Compound, Symmetry, System, Functional, Remark, Result, observed
AlB2-type ZrB2, P6/mmm, "Mg substituting for Zr, 1 in 8", r²SCAN, -, density of states within about 0.4 eV of the Fermi level 0.131 states/eV per atom, -
baddeleyite-type TiO2, -, -, LDA, -, calculated widest gap near the Fermi level 2.231 eV; calculated gap between filled and empty levels 2.231 eV, TiO2 (phase not stated): band gap 3.2 eV
V6Mo, R-3, "(11-20) surface, 11.1 Å film", HSE, -, density of states within about 0.2 eV of the Fermi level 0.967 states/eV per atom, -
ordered BiSe0.75S1.25, Cm, -, LDA, doubtful, mean electron effective mass 0.38 electron masses, -